Calculated properties

When the aqueous protolytic equilibrium [Ga(H2PO4)(H2O)5]²⁺ ⇄ [Ga(H2PO4)(OH)(H2O)4]⁺ + H⁺ (ligand, in any protonation state: phosphate) is calculated with ωB97M-V/C-PCM//B3LYP-D4 with no outer waters and a literature proton hydration energy (remark: the same calculation in ωB97M-V/SMD missed its lab check), the negative base-10 logarithm of the acid dissociation constant at 25 °C is -7.5. When In-Ta co-doped m-HfO2 (P21/c), 6.25 cat% In and 6.25 cat% Ta (stress-free, one quasi-random Hf28In2Ta2O64 cell) is calculated with r²SCAN+rVV10 (remark: not checked against measurements), the min(a_pc, b_pc, c_pc) is 5.088 Å, the intermediate edge length of the pseudocubic cell is 5.180 Å and the largest pseudocubic lattice parameter is 5.258 Å. We ran rev-vdW-DF2 on Te adatom on a freestanding 2H-MoS2 monolayer (remark: not checked against measurements) and found that its binding energy of the free neutral atom to the sheet (positive if bound) is 1.23 eV. We ran r²SCAN+rVV10 on the reaction O(g) → O(surface) on clean p(2×2)-reconstructed Ge(100) surface with asymmetric (buckled) dimers after uptake of 18.8 O atoms/nm² (1.28 nm² cell) (remark: this method missed its lab check on metals; a rebuilt layer, which a real surface needn't reach) and found that its mean energy of reaction for building up this coverage from zero is -5.57 eV. We ran r²SCAN+rVV10 on adsorbed PH3 on a bare α-MoO3 (010) surface (coverage 0.77 per nm², intact) and found that its E_def(surface) is 3.13 eV, its adsorbate deformation energy is 0.31 eV, its E_int between the deformed adsorbate and surface is -4.36 eV, its E_c^nl contribution to E_ads is -0.18 eV, its ΔZPE of adsorption is 0.19 eV and its highest adsorbate harmonic frequency is 2516 cm⁻¹. We ran r²SCAN+rVV10 on rutile TiO2 codoped with 1 Al_Ti and 1 Ta_Ti per 8 f.u. (lowest arrangement found, (110) film at 0% biaxial strain, space group Cm) (remark: not checked against measurements; for one orientation of the dopants) and found that its avg. bond distance for Ti is 1.950 Å, its minimum Ti bond distance d_min is 1.829 Å, its effective co-ordination number of titanium is 5.8, its largest Ti displacement magnitude u_max from ideal positions is 0.16 Å, its avg. bond distance for Al is 1.919 Å and its minimum Al bond distance d_min is 1.889 Å. When gaseous GeH2(OMe2) (name: (dimethyl ether)dihydridogermanium) is calculated with ωB97M-V//ωB97X-D3(BJ), the germanium 4p content of the orbital vacated by vertical electron removal is 59 %, the germanium 4s content of the orbital vacated by vertical electron removal is 21 %, the hydrogen 1s content of the orbital vacated by vertical electron removal is 18 % and the RMS radius of the orbital vacated by vertical ionization is 1.7 Å. We ran ωB97M-V//ωB97X-D3(BJ) on the EI fragmentation pathway PO + e⁻ → P⁺ + O + 2e⁻ (gas phase) (remark: not checked against measurements) and found that its thermochemical onset at 0 K is 16.48 eV. When substitutional beryllium on the aluminum site next to an aluminum-site vacancy (Be_Al–V_Al) in AlN (aluminum nitride) (net spin 1 μB at charge +1 and 0 μB at charge 0, in a metastable form at charge 0) is calculated with r2SCAN (remark: the same atoms are lower as another defect; such values missed their lab check), the emission linewidth at 0 K for electron capture by the +1 charge state is 0.51 eV. When a single Cr adatom on bare TiN(111), ending in Ti is calculated with transition-state theory on r²SCAN+rVV10 with rev-vdW-DF2's prefactor (remark: this method missed its lab check on barriers; the program warned about an electronic state; the slab's magnetism may be an artefact; only a scale, as the barrier is under 3 kT), the surface-diffusion hop rate per path, lowest-barrier direction, 250 °C is 2.2e+11 s⁻¹ and the surface-diffusion hop rate per path, lowest-barrier direction, 400 °C is 3.6e+11 s⁻¹. We ran RPBE//rev-vdW-DF2 on the reaction Al(Me-amd)Cl* → AlCl* + Me-amd* on Al-terminated RuAl(100) (Me-amd: N,N'-dimethylacetamidinate) and found that its reaction barrier measured from the adsorbed reactant is 0.31 eV. We ran r2SCAN on substitutional titanium on the magnesium site (Ti_Mg) in MgO (magnesium oxide) (charge +2) and found that its 6-atom average of the O net atomic charge (Bader) at 2.0 Å from the defect center is -1.52 e and its 9-atom average of the Mg net atomic charge (Bader) at 3.0 Å from the defect center is 1.67 e. We ran PBE0-D3(BJ)//ωB97X-D3(BJ) on the gas-phase dissociative ionization e⁻ + Ge(OEt)2 → Ge(OEt) + OEt⁺ (rearranged) + 2 e⁻ (remark: not checked against measurements) and found that its thermochemical onset at 0 K is 10.14 eV. When an O atom (bonded to 1 Ga and 3 Zn; 3.38 Å from the defect) at interstitial H (charge -1; as a hydroxyl; nearest metals Ga at 2.3 Å, Zn at 2.4 Å, In at 2.6 Å, Zn at 2.9 Å and In at 3.0 Å) in low-density a-InGaZnO4 model with ρ = 4.75 g·cm⁻³ is calculated with HSE06 on r²SCAN geometries (remark: such values missed their lab check; a learned potential made the glass; metals trap two of the electrons, and in HSE06 such forms are almost never as stable as charge +1), the ¹⁷O quadrupolar coupling constant C_Q is -1.61 MHz. When cleavage of CHCHCH* into C2H2* and CH* on MnP-type RhSi(011) terminated by Si (axis convention b < a < c) is calculated with optB88-vdW//rev-vdW-DF2 (remark: not checked against measurements), the energy of reaction with all species adsorbed separately is 1.29 eV. When cleavage of adsorbed cyclo[CH(SiH3)CHCHCHCH] into adsorbed cyclopentadienyl and adsorbed SiH3 on the mixed Co/Si-terminated CoSi(100) surface is calculated with rev-vdW-DF2 (remark: this method missed its lab check; it probably has a faster way to split), the reaction barrier measured from the adsorbed reactant is 0.70 eV and the saddle-point energy with respect to the gaseous reactant is -1.42 eV. When tin at a substitutional gallium site at the extrinsic stacking fault on the (111) plane in GaAs (gallium arsenide) (F-43m, No. 216) (charge +1) is calculated with r²SCAN (VASP) (remark: not checked against measurements; uncertain by about 0.005 eV from the potential step across the fault), the dopant segregation energy at the site closest to the fault plane, taken from the side of the polar fault with the lower dopant energy, negative values meaning segregation is favored is -0.012 eV and the dopant segregation energy at the most favorable site near the fault, taken from the side of the polar fault with the lower dopant energy, negative values meaning segregation is favored is -0.029 eV. When an isolated pair of neutral Cl and Pt atoms (lowest electronic state found, relative to the separate atoms) is calculated with scalar-relativistic ωB97M-V (remark: not checked against measurements), the energy relative to the separated atoms at R = 0.7 Å is 602.8 eV, the energy relative to the separated atoms at R = 0.8 Å is 361.3 eV and the energy relative to the separated atoms at R = 0.9 Å is 218.1 eV. When interstitial H in amorphous In-Ga-Zn-O with an In:Ga:Zn atomic ratio of 3:2:1 (174-atom sample no. 7) is calculated with HSE06 + transition-state theory with r²SCAN prefactors (remark: a learned potential made the glass; the activation energy is too high, to judge by measurements), the activation energy of diffusion for the defect in the +1 charge state, 100–400 °C is 1.37 eV and the log D_0 (base 10, D_0 in cm²/s) from the Arrhenius relation D = D_0 exp(-E_a/kT), q = +1, 100 to 400 °C is -0.7. We ran r²SCAN+rVV10 on a surface Co atom (bonded to 7 Si, and to Al of the adsorbate; 0.5 Å below the adsorbate-free surface's top heavy atom) beside reacted AlH3(NMe3) (split into C3H11AlN (on Co and Si) and H (on Co)) on uncovered (111) face of CoSi2 with a terminal silicon–cobalt–silicon trilayer (coverage 0.91 per nm²) (remark: other products may be lower) and found that its shortest Co–Si bond is 2.23 Å, its longest Co–Si bond is 2.39 Å and its bond length between surface Co and adsorbate Al is 2.33 Å. When the gas-phase reaction HfCl4(NHMe2) → HfCl4 + HNMe2 is calculated with a collision-limit estimate on CCSD(T)//PBE0-D3(BJ) (remark: not checked against measurements), the log10 of the upper limit to the high-pressure-limit rate constant (s⁻¹) at 200 °C is 5.9, the log10 of the upper limit to the high-pressure-limit rate constant (s⁻¹) at 300 °C is 8.0 and the log10 of the upper limit to the high-pressure-limit rate constant (s⁻¹) at 400 °C is 9.5. When the gas-phase reaction BMe2F → BMe2 + F is calculated with ωB97M-V//PBE0-D3(BJ) (remark: not checked against measurements), the BDE_298 is 712.9 kJ/mol, the ΔG_rxn at 298 K and 1 bar is 670 kJ/mol, the ΔG_rxn at 500 K and 1 bar is 639 kJ/mol and the ΔG_rxn at 700 K and 1 bar is 608 kJ/mol. We ran harmonic transition-state theory on RPBE//rev-vdW-DF2 on the bond scission of adsorbed MoO2I that gives MoO2* and I* on molybdenum (110) and found that its lg(k_rev/s⁻¹) at 300 °C, site-normalised, unit coverages is 9.8. We ran HSE06 on an O vacancy near the interfaces of Hf0.5Zr0.5O2 over SiO2 on Si(001) (0.9 Å into the amorphous Hf0.5Zr0.5O2 from interface 3, the second interface of SiO2 with Hf0.5Zr0.5O2, at a site bonded to 1 Si + 2 Zr) (remark: one site in one model; this method missed its lab check) and found that its effective correlation energy U_eff at charge state 0 is 1.63 eV.